{"formula": "BaAgNaSe2", "sg": "Cmme, #67", "xc": "DFT (PBEsol)", "θD from elastic constants [K]": 197.2}
{"formula": "Sn4C3O", "sg": "Cmmm, #65", "xc": "DFT (PBEsol)", "average volume per atom [A^3/atom]": 14}